Calculated properties

Within WC, GdTe2 (P4/nmm) (+2% uniaxial strain parallel to [001]) (remark: doubtful) is found to have a density of states within about 0.2 eV of the Fermi level of 0.909 states/eV per atom.